Crystal  Space group  Functional  Magnetic moment [Bohr magnetons per atom]
ScTi2BiO6  I4mm  MS-B86bl  0.17
Li4NpO5  I4/m  PBEsol+SOC  0.08